[r²SCAN+D4] GaAl₂Sb₃(010) (Cc), 19.5 Å film (remark: doubtful: it includes the strain energy of another functional's geometry): surface formation energy = 0.70 J/m2
[r2SCAN meta-GGA] NaBC(112̄0) (P6₃/mmc), 5.6 Å film: surface formation energy = 1.46 J/m2
[GGA-PBEsol] Ca3Ir2B (C2/c), (100) surface, 13.4 Å film: surface formation energy = 1.17 J/m2
[OFR2] Ca2Zn3 (P4/mbm), (100) surface, 14.1 Å film (remark: doubtful: it includes the strain energy of another functional's geometry): surface formation energy = 0.71 J/m2
[HSE06 hybrid DFT] Pt₂AuZn₇(112̄0) (P3m1), 4.3 Å film (remark: doubtful: it includes the strain energy of another functional's geometry): surface formation energy = 0.83 J/m2
[r²SCAN+rVV10] YAl(110) (Pm3̄m), 7.6 Å film: surface formation energy = 1.36 J/m2
[r2SCAN meta-GGA] IrCo₇(112̄0) (R3̄m), 3.8 Å film (remark: doubtful: the cell isn't fully relaxed): surface formation energy = 2.58 J/m2
[r²SCAN+SOC] AlB2-type ZrB₂(101̄1) (P6/mmm), 10.8 Å film: surface formation energy = 2.95 J/m2
[DFT-LDA] NiAs-type NiS(101̄0), 5.9 Å film: surface formation energy = 0.81 J/m2
[HSE12s] YIr2GaSi (P4/nmm), (100) surface, 8.1 Å film (remark: doubtful: it includes the strain energy of another functional's geometry): surface formation energy = 1.84 J/m2
[GGA-PBEsol] YMn₄Si₂(100) (Cmmm), 9.6 Å film: surface formation energy = 2.72 J/m2
[mBEEF] YZrN2 (R-3m), (11-20) surface, 13.2 Å film (remark: doubtful: it includes the strain energy of another functional's geometry): surface formation energy = 2.35 J/m2
[HSE06 hybrid DFT] Pd₂CuAl(100) (I4/mmm), 6.0 Å film (remark: doubtful: it includes the strain energy of another functional's geometry): surface formation energy = 1.52 J/m2
[GGA-PBEsol] LaIr2SnSb (P4/nmm), (100) surface, 4.4 Å film: surface formation energy = 0.96 J/m2
[GGA-PBEsol] BaRhZn₂(112̄0) (R3m), 6.5 Å film: surface formation energy = 0.87 J/m2
[PBEsol+SOC] U₂N₃(0001) (P3̄m1), 11.3 Å film: surface formation energy = 1.32 J/m2